## monoclinic Mg2PbSeTe2 [Cm]
r2SCAN results
volume: 34.7 A^3/atom

## monoclinic GeSi8Sn3 [Cm], -0.75% [001] uniaxial strain
PET-OMat-S (machine-learned potential) results
volume: 25.8 A^3/atom